Formula, Space group, System, Functional, Remark, Result
ordered CsK0.5Rb0.5AuP, Pm, -, HSE06, -, theoretical direct band gap 1.451 eV
CaCu2SiTe4, I-42m, -, GW (G0W0@HSE06), "doubtful: the k-mesh, or the interpolation on it, may be too coarse", theoretical direct band gap 2.256 eV
BaCaOS, P63mc, -, LC-ωPBE, -, theoretical direct band gap 9.502 eV
IF5, Cmc21, -, HSE06+D3(BJ), -, theoretical direct band gap 6.661 eV
In2ZrF6, C2/m, -, HSE06, -, theoretical direct band gap 3.905 eV
uzonite (As4S5), -, -, mTASK, -, theoretical direct band gap 3.124 eV
NaLi5H4At2, C222, -, r2SCAN+D3(BJ)-ATM, -, theoretical direct band gap 3.676 eV
Ag2PdS2, Cmc21, -, HSEsol, -, theoretical direct band gap 1.264 eV; harmonic mean of the directional hole effective masses 0.669 mₑ
Sr2GeN2F2, P-3m1, -, HSE06, -, theoretical direct band gap 2.935 eV
GaClBr2, P1, -, HSE06+D3(BJ), -, theoretical direct band gap 3.935 eV
GeTe, P3m1, -, HSE06, doubtful, theoretical direct band gap 1.604 eV
SnHfO3, R3m, -, HSE06, -, theoretical direct band gap 3.694 eV
Sc3AsS2Se4, Cm, "[010] axis strained by +2.25%, remaining dimensions unchanged", r²SCAN, -, theoretical direct band gap 1.274 eV
Al5P4As, Imm2, at 8 GPa, optB88-vdW, -, theoretical direct band gap 1.370 eV
AlGa2PO7, Cm, -, M06-SX, -, theoretical direct band gap 6.650 eV
Rb2TeO3, P321, -0.75% biaxial strain in the (0001) plane, r²SCAN, -, theoretical direct band gap 4.080 eV